{"compound": "Au on the Pd(100) seed (−2% strain, 0.2 ML/s deposition at 380 K)", "method": "VASP (PBE)", "diffusion barrier on the terrace [eV]": 0.552, "barrier for diffusion down a step [eV]": 0.488, "log₁₀ of the island density N in cm⁻²": 12.22, "uncovered fraction of the seed surface after depositing 1 ML [%]": 1.00, "atoms exchanged into the seed [%]": 0.0}
{"compound": "rhombohedral HfSnO3", "space_group": "R-3", "method": "vdW-DF-cx", "cell volume per atom [Å3/atom]": 17}
{"compound": "tetragonal CoZnGe", "space_group": "P4/nmm", "method": "r2SCAN", "heat of formation [eV atom⁻¹]": 0.0}
{"compound": "Ti2Ge2SbSe", "space_group": "P4/nmm", "system": "(001) surface", "method": "r2SCAN", "surface formation energy [J m-2]": 0.4}
{"compound": "ClV⁺ in 3C-SiC with back Sn+Sn+Sn at (+2, −2, +1)% strain, 3.32% ¹³C and 0.5% ²⁹Si", "method": "VASP (PBE) and PyCCE", "isotropic hyperfine coupling of ¹³C at C1 [MHz]": 43.6, "number of nuclear memory qubits per defect": 0.418, "Ramsey decay time [µs]": 1.71}
{"compound": "tetragonal Na2Mg2Hf6Tc5", "space_group": "I4/mmm", "method": "r²SCAN+rVV10", "decomposition energy (negative if stable) [meV per atom]": 41, "Fermi-level density of states [per eV per atom]": 0.71}
{"compound": "monoclinic Cu2HfTe3", "space_group": "C2/m", "method": "r²SCAN+rVV10", "heat of formation [eV atom⁻¹]": -0.5}
{"compound": "tetragonal BaLaBi", "space_group": "I4/mmm", "method": "PBE", "cell volume per atom [Å3/atom]": 40}
{"compound": "tetragonal CaHf4Pd3", "space_group": "P4/mmm", "method": "r2SCAN", "theoretical density [g/cm^3]": 11.17, "decomposition energy (negative if stable) [meV per atom]": 5, "cohesive energy [eV atom⁻¹]": 5.55, "Fermi-level density of states [per eV per atom]": 0.65}
{"compound": "cubic NbOs", "space_group": "Pm-3m", "system": "(110)-oriented surface", "method": "PBE", "vacuum work function [eV]": 4.3}
{"compound": "tetragonal Sr5La7Cu12O36", "space_group": "P-42m", "method": "r2SCAN", "net spin moment [μB per atom]": 0.0}
{"compound": "orthorhombic DyLuS3", "space_group": "Pnma", "method": "r2SCAN", "bulk modulus B_0 [GPa]": 90}